With PBEsol + Landauer transport, we obtain for the Al-terminated θ-CuAl2(110) / 1 atomic plane of rock-salt TiN(001) / Al-terminated θ-CuAl2(110) junction (stacking sequence from the bottom, 5:12:5 surface-cell match, coherency strain at most 2.8%, relative azimuthal rotation of close-packed rows between neighbours 16° then 16°) (remark: the same calculation in r2SCAN missed its lab check on sharp joins of pure metals; an idealized interface) a specific resistance of 1.86 fΩ m², a 1 − T̄ (T̄ = mean electron transmission probability) of 63.2 % and an area-normalised Landauer conductance, G/A of 0.3400 ×10¹⁵ S/m².